First-principles data

crystal	space group	case	theory	remark	result
trirutile-type nickel tantalate	-	(100) slab, 9.5 Å thin film	SevenNet-0 (machine-learned potential)	-	specific surface energy 1.0 J/m^2
α-Sr2VO4	I4/mmm	Ni substituting for V, 1 in 5	r2SCAN	-	near-Fermi-level density of states (DOS, window half-width ≈ 0.4 eV) 0.181 states/eV per atom; spin polarisation near the Fermi level 93.76 %; cell spin magnetic moment 4 Bohr magnetons; largest atomic spin magnetic moment 1.634 Bohr magnetons
NiCo2Si3	-	(11-20) thin film, around 8 Å thick, {110} surface in the parent cubic setting, substitutional Ir on the outermost Co sites	PBEsol	-	near-Fermi-level density of states (DOS, window half-width ≈ 0.2 eV) 0.515 states/eV per atom
BiTa4S7	C2/m	dopants close together	HSE06+D3(BJ)	-	near-Fermi-level density of states (DOS, window half-width ≈ 0.4 eV) 0.416 states/eV per atom
InTi2N MAX phase	-	Mg_Ti center, 1-in-16 replacement	HSE06	-	near-Fermi-level density of states (DOS, window half-width ≈ 0.4 eV) 0.376 states/eV per atom
ZnRhSr	-	(100) thin film, film thickness ~9 Å, plane indexed on the ordered lattice	rMS-RPBEl	-	work function Φ 2.9 eV
HfNAt	-	P_N center in a sheet, 1-in-8 replacement	HISS	doubtful	electron affinity 3.6 eV
Ni2Y2O7	Fd-3m	P_O center (next to 2 Ni), 1-in-28 replacement	vdW-DF	doubtful: it includes the strain energy of another functional's geometry	energy of substitution 2.1 eV
Cs4AuH3	Pmmm	-	r2SCAN	-	calculated width of the largest electronic gap close to EF 1.888 eV; calculated energy of the lowest unoccupied state relative to the highest occupied state 1.888 eV
PbSr2S3	C2/c	-	LDA	doubtful	conduction-band effective mass 0.45 m_e
Pd3Zr3Mg2	P63/mcm	neutral Zr_Mg center, 32-atom supercell	r2SCAN	-	near-Fermi-level density of states (DOS, window half-width ≈ 0.4 eV) 0.804 states/eV per atom
CdInGaO4	Cm	Ag substituting for Cd, 1 in 4	PBEsol+U	-	cell spin magnetic moment 0.938 Bohr magnetons; largest atomic spin magnetic moment 0.379 Bohr magnetons